DFT results

Crystal  Symmetry  Case  Functional  Remark  Result
Cu2HgSiSSe3  Cm  (010) facet, 12.0 Å film  DFT (LDA)  -  electron affinity 4.59 eV
Rb2PuCl6  P-3m1  -  PBEsol+SOC  -  largest spin moment on one atom 3.837 μB; largest orbital moment on one atom, in size 3.090 μB
Gd-Cu-Cd compound GdCuCd  P-62m  (10-10) facet, 6.4 Å film  DFT-r2SCAN  -  density of states within about 0.2 eV of the Fermi level 0.765 states/eV per atom; spin polarisation near the Fermi level 34.64 %; largest spin moment on one atom 7.456 μB
Zr-Ni compound Zr3Ni  Cmcm  -  DFT (LDA)  doubtful: it includes the strain energy of another functional's geometry  energy of formation -0.22 eV/atom
RuFeSi (ruthenium iron silicide)  Cmcm  (100) facet, 5.7 Å film  DFT-r2SCAN  doubtful: it includes the strain energy of another functional's geometry  surface energy 2.35 J/m2
CdHg4S2Se3  I-4m2  -  DFT-PBEsol  -  volume 27.4 Å³/atom
ZrV2B2 (zirconium vanadium boride)  I4/mmm  (100) facet, 10.2 Å film  mBEEF  -  density of states within about 0.2 eV of the Fermi level 0.675 states/eV per atom
WMoRu6  P-3m1  -  r2SCAN+SOC  -  density of states within about 0.4 eV of the Fermi level 0.953 states/eV per atom
L12 VPd3  -  (111) facet, 11.1 Å film  DFT-r2SCAN  -  surface energy 1.60 J/m2
Sr-In-Ga compound Sr3In4Ga2  C2/m  (010) facet, 4.9 Å film  DFT-PBEsol  -  surface energy 0.76 J/m2
Rh-Sn compound Rh3Sn  Pm-3m  -  AM05  -  density of states within about 0.4 eV of the Fermi level 1.127 states/eV per atom
Ni-Sn compound Ni3Sn2  R-3m  -  DFT-PBEsol  without LO-TO splitting  top optical phonon 271 cm-1
SnZrBr6  R-3  (11-20) surface, 6.8 Å film  rMS-RPBEl  -  electron affinity 3.85 eV
HCoOCl  P6_3mc  -  DFT-HSE06  -  calculated widest gap near the Fermi level 4.418 eV; calculated gap between filled and empty levels 4.418 eV; largest spin moment on one atom 2.700 μB
TaTi3Si2Ge2  Pmm2  substitutional zirconium impurity at the tantalum site (Zr_Ta), 1 in 4  DFT-HSE06  -  density of states within about 0.4 eV of the Fermi level 0.384 states/eV per atom
Sr2AgGeSi2  Fmmm  neutral strontium vacancy (V_Sr) (next to 2 Ag, 2 Ge and 8 Si), 24-atom cell  DFT-PBEsol  -  density of states within about 0.4 eV of the Fermi level 0.343 states/eV per atom
Pt6Al8Si (platinum aluminum silicide)  R-3  -  DFT-r2SCAN  -  volume 15.8 Å³/atom
Ti-W-Cu compound TiWCu  -  film with its surfaces parallel to the (100) planes, about 8 Å thick (on the ordered crystal's own axes), with Pt for the outermost Cu  DFT-HSE06  -  work function 4.06 eV
ordered Hg0.5Zn0.5O  I-42d  (110) facet, 5.3 Å film  DFT-r2SCAN  -  ionization energy 6.30 eV
MgZnSn2Te4 (magnesium zinc tin telluride)  Fmm2  -  DFT-r2SCAN  -  calculated band gap 0.49 eV
La2Si2O7  P1  substitutional chlorine impurity at the oxygen site (Cl_O) (site 11 of 14), 1 in 28  DFT-r2SCAN  -  substitution energy 5.81 eV
Co-Ni-Cu compound CoNiCu6  P3m1  (11-20) facet, 6.2 Å film  DFT-PBEsol  -  work function 4.57 eV
Al4Ta2C5 (aluminum tantalum carbide)  C2/m  neutral carbon vacancy (V_C) (next to 3 Al and 3 Ta), 33-atom cell, from the pure elements  MACE-MPA-0 (machine-learned potential)  -  defect formation energy 0.52 eV
ZrSeTe  -  substitutional bismuth impurity at the selenium site (Bi_Se) in a sheet, 1 in 12  rev-vdW-DF2  doubtful  work function 5.33 eV